According to HSE06 on r2SCAN geometries, an H atom (of a hydroxyl; nearest O at 0.975 and 1.87 Å; its O has Zn at 1.94 Å (which has 4 O), Zn at 2.05 Å (6 O)) at interstitial H (charge -1; as a hydroxyl; nearest metals Zn at 2.2 Å, Zn at 2.5 Å, Ga at 2.7 Å, Ga at 2.8 Å and Ga at 3.0 Å) in amorphous gallium zinc oxide with an atomic Ga:Zn ratio of 1:1 (remark: such values missed their lab check, which had only other elements; a learned potential made the glass; metals trap two of the electrons) has a ²H quadrupolar coupling constant (C_Q) of 0.270 MHz and a quadrupolar asymmetry of 0.02. At the HSE06 on r2SCAN geometries level, an H atom (of a hydroxyl; nearest O at 0.973 and 2.40 Å; its O has In at 2.16 Å (which has 6 O), In at 2.24 Å (4 O)) at interstitial H (charge -1; as a hydroxyl; nearest metals In at 2.5 Å, Ga at 2.7 Å, In at 2.8 Å, In at 2.8 Å and In at 3.1 Å) in amorphous indium gallium oxide with an atomic In:Ga ratio of 3:1 (remark: such values missed their lab check, which had only other elements; a learned potential made the glass; metals trap two of the electrons, and in HSE06 such forms are almost never as stable as charge +1) shows a ²H quadrupolar coupling constant (C_Q) of 0.280 MHz and a quadrupolar asymmetry of 0.03. According to HSE06 on r2SCAN geometries, an H atom (neighbours Zn at 1.78 Å (which has 3 O), Zn at 1.80 Å (3 O), Zn at 2.01 Å (4 O); nearest O at 2.47 and 2.65 Å) at an O vacancy holding one H (charge -1; as H on metal; the missing O was bonded to 1 Ga and 3 Zn; nearest metals Zn at 1.6 Å, Zn at 1.8 Å, Ga at 1.9 Å, Zn at 2.0 Å and In at 3.4 Å) in amorphous InGaZnO4 (a-InGaZnO4) (remark: such values missed their lab check, which had only other elements; a learned potential made the glass; metals trap two of the electrons, and in HSE06 such forms are almost never as stable as charge +1; the sign means little, as η is near 1) has a ²H quadrupolar coupling constant (C_Q) of -0.034 MHz and a quadrupolar asymmetry of 0.96. At the LAK on r2SCAN geometries level, an H atom (neighbours Ga at 1.57 Å (which has 3 O); nearest O at 2.52 and 2.53 Å) at interstitial H (charge -1; as H on metal; nearest metals Ga at 1.6 Å, In at 2.5 Å, In at 2.8 Å, In at 3.0 Å and Ga at 3.2 Å) in amorphous indium gallium oxide with an atomic In:Ga ratio of 2:1 (remark: such values missed their lab check, which had only other elements; a learned potential made the glass; usually not the lowest form at this charge) shows a ²H quadrupolar coupling constant (C_Q) of 0.073 MHz and a quadrupolar asymmetry of 0.12. At the LAK on r2SCAN geometries level, an H atom (neighbours In at 2.05 Å (which has 4 O), In at 2.08 Å (5 O), In at 2.44 Å (5 O); nearest O at 2.56 and 2.65 Å) at interstitial H (charge -1; as H on metal; nearest metals In at 2.0 Å, In at 2.1 Å, In at 2.4 Å, In at 2.8 Å and In at 3.3 Å) in amorphous In2O3 (a-In2O3) (remark: such values missed their lab check, which had only other elements; a learned potential made the glass; usually not the lowest form at this charge) shows a ²H quadrupolar coupling constant (C_Q) of -0.025 MHz and a quadrupolar asymmetry of 0.59. According to r2SCAN meta-GGA, an H atom (neighbours Zn at 1.68 Å (which has 3 O), Zn at 1.77 Å (4 O); nearest O at 2.55 and 2.73 Å; H at 1.73 Å) at two interstitial H from a split H2 (charge 0; as one H on metal and a hydroxyl; the metals nearest to either H are Zn at 1.7 Å, Zn at 1.8 Å, In at 2.7 Å, Zn at 2.7 Å and Zn at 2.7 Å) in amorphous In-Ga-Zn oxide (In:Ga:Zn = 5:1:6) (remark: such values missed their lab check, which had only other elements; a learned potential made the glass) has a ²H quadrupolar coupling constant (C_Q) of 0.044 MHz and a quadrupolar asymmetry of 0.82. According to HSE06 on r2SCAN geometries, an H atom (neighbours Ga at 1.63 Å (which has 4 O), Zn at 2.25 Å (4 O), In at 2.42 Å (5 O); nearest O at 2.46 and 2.52 Å) at an O vacancy holding one H (charge -1; as H on metal; the missing O was bonded to 2 In, 1 Ga and 1 Zn; nearest metals Ga at 1.9 Å, Zn at 2.1 Å, In at 2.2 Å, In at 2.4 Å and In at 3.6 Å) in amorphous indium gallium zinc oxide with an atomic ratio of In:Ga:Zn = 3:2:1 (remark: such values missed their lab check, which had only other elements; a learned potential made the glass; it may ionize in a larger cell; metals trap two of the electrons, and in HSE06 such forms are almost never as stable as charge +1) has a ²H quadrupolar coupling constant (C_Q) of 0.063 MHz and a quadrupolar asymmetry of 0.11. According to r2SCAN meta-GGA, an H atom (neighbours In at 1.75 Å (which has 4 O), In at 2.40 Å (5 O); nearest O at 2.67 and 2.73 Å) at an O vacancy holding one H (charge -1; as H on metal; the missing O was bonded to 4 In; nearest metals In at 2.1 Å, In at 2.1 Å, In at 2.5 Å, In at 2.6 Å and In at 2.8 Å) in amorphous indium gallium zinc oxide with an atomic ratio of In:Ga:Zn = 3:1:1 (remark: such values missed their lab check, which had only other elements; a learned potential made the glass; it may ionize in a larger cell; metals trap two of the electrons, and in HSE06 such forms are almost never as stable as charge +1) has a ²H quadrupolar coupling constant (C_Q) of 0.057 MHz and a quadrupolar asymmetry of 0.21. According to LAK on r2SCAN geometries, an H atom (neighbours Ga at 1.56 Å (which has 3 O); nearest O at 2.66 and 2.70 Å) at an O vacancy holding one H (charge +1; as H on metal; the missing O was bonded to 3 Ga; nearest metals Ga at 1.6 Å, Ga at 2.7 Å, Ga at 3.2 Å, Ga at 3.4 Å and Zn at 3.4 Å) in amorphous gallium zinc oxide with an atomic Ga:Zn ratio of 2:1 (remark: such values missed their lab check, which had only other elements; a learned potential made the glass) has a ²H quadrupolar coupling constant (C_Q) of 0.075 MHz and a quadrupolar asymmetry of 0.09. According to r2SCAN meta-GGA, an H atom (neighbours Ga at 1.58 Å (which has 4 O); nearest O at 2.56 and 2.73 Å) at an O vacancy holding two H (charge +2; as one H on metal and a hydroxyl; the missing O was bonded to 3 Ga; nearest metals Ga at 1.9 Å, Ga at 2.2 Å, Ga at 2.3 Å, In at 3.5 Å and Ga at 3.7 Å) in amorphous indium gallium oxide with an atomic In:Ga ratio of 1:5 (remark: such values missed their lab check, which had only other elements; a learned potential made the glass) has a ²H quadrupolar coupling constant (C_Q) of 0.082 MHz and a quadrupolar asymmetry of 0.06. According to HSE06 on r2SCAN geometries, an H atom (of a hydroxyl; nearest O at 0.990 and 1.67 Å; its O has Ga at 1.89 Å (which has 5 O), In at 2.10 Å (6 O), Zn at 2.27 Å (5 O)) at interstitial H (charge +1; as a hydroxyl; nearest metals Ga at 2.4 Å, Ga at 2.5 Å, Ga at 2.6 Å, In at 2.8 Å and Zn at 2.8 Å) in amorphous In-Ga-Zn oxide (In:Ga:Zn = 2:3:1) (remark: such values missed their lab check, which had only other elements; a learned potential made the glass) has a ²H quadrupolar coupling constant (C_Q) of 0.211 MHz and a quadrupolar asymmetry of 0.04. At the HSE06 on r2SCAN geometries level, an H atom (of a hydroxyl; nearest O at 0.975 and 2.30 Å; its O has Ga at 1.98 Å (which has 4 O), Zn at 2.25 Å (5 O), In at 2.29 Å (6 O)) at interstitial H (charge +1; as a hydroxyl; nearest metals Ga at 2.4 Å, Zn at 2.6 Å, Zn at 2.7 Å, In at 2.7 Å and Ga at 3.0 Å) in amorphous indium gallium zinc oxide with an atomic ratio of In:Ga:Zn = 2:1:3 (remark: such values missed their lab check, which had only other elements; a learned potential made the glass) shows a ²H quadrupolar coupling constant (C_Q) of 0.273 MHz and a quadrupolar asymmetry of 0.06. According to r2SCAN meta-GGA, an H atom (neighbours Ga at 1.66 Å (which has 5 O), Zn at 1.84 Å (4 O); nearest O at 2.49 and 2.52 Å) at interstitial H (charge -1; as H on metal; nearest metals Ga at 1.7 Å, Zn at 1.8 Å, Ga at 2.8 Å, Ga at 3.0 Å and Ga at 3.1 Å) in amorphous indium gallium zinc oxide with an atomic ratio of In:Ga:Zn = 1:4:1 (remark: such values missed their lab check, which had only other elements; a learned potential made the glass; usually not the lowest form at this charge) has a ²H quadrupolar coupling constant (C_Q) of 0.047 MHz and a quadrupolar asymmetry of 0.67. At the HSE06 on r2SCAN geometries level, an H atom (of a hydroxyl; nearest O at 1.008 and 1.65 Å; its O has Zn at 1.98 Å (which has 4 O), Zn at 2.02 Å (4 O), Zn at 2.03 Å (4 O)) at interstitial H (charge +1; as a hydroxyl; nearest metals Zn at 2.4 Å, Zn at 2.5 Å, Zn at 2.5 Å, Zn at 2.6 Å and Zn at 2.6 Å) in amorphous gallium zinc oxide with an atomic Ga:Zn ratio of 1:5 (remark: such values missed their lab check, which had only other elements; a learned potential made the glass) shows a ²H quadrupolar coupling constant (C_Q) of 0.174 MHz and a quadrupolar asymmetry of 0.03. According to HSE06 on r2SCAN geometries, an H atom (of a hydroxyl; nearest O at 1.006 and 1.57 Å; its O has Zn at 1.97 Å (which has 4 O), Zn at 2.01 Å (4 O), Zn at 2.06 Å (4 O)) at interstitial H (charge +1; as a hydroxyl; nearest metals Zn at 2.2 Å, Zn at 2.3 Å, Zn at 2.4 Å, Zn at 2.5 Å and Zn at 2.6 Å) in amorphous In-Zn oxide (In:Zn = 1:5) (remark: such values missed their lab check, which had only other elements; a learned potential made the glass) has a ²H quadrupolar coupling constant (C_Q) of 0.173 MHz and a quadrupolar asymmetry of 0.08. At the r2SCAN meta-GGA level, an H atom (neighbours In at 1.81 Å (which has 5 O), In at 1.91 Å (4 O); nearest O at 2.62 and 2.63 Å) at interstitial H (charge -1; as H on metal; nearest metals In at 1.8 Å, In at 1.9 Å, In at 3.0 Å, In at 3.4 Å and Zn at 3.7 Å) in amorphous indium zinc oxide with an atomic In:Zn ratio of 2:1 (remark: such values missed their lab check, which had only other elements; a learned potential made the glass; usually not the lowest form at this charge; includes a lasting rearrangement of the glass) shows a ²H quadrupolar coupling constant (C_Q) of 0.060 MHz and a quadrupolar asymmetry of 0.30. According to HSE06 on r2SCAN geometries, an H atom (neighbours In at 1.81 Å (which has 4 O), In at 2.23 Å (5 O); nearest O at 2.47 and 2.49 Å) at interstitial H (charge -1; as H on metal; nearest metals In at 1.8 Å, In at 2.2 Å, In at 2.5 Å, Ga at 3.0 Å and Ga at 3.2 Å) in amorphous indium gallium oxide with an atomic In:Ga ratio of 1:1 (remark: such values missed their lab check, which had only other elements; a learned potential made the glass; usually not the lowest form at this charge) has a ²H quadrupolar coupling constant (C_Q) of 0.042 MHz and a quadrupolar asymmetry of 0.36.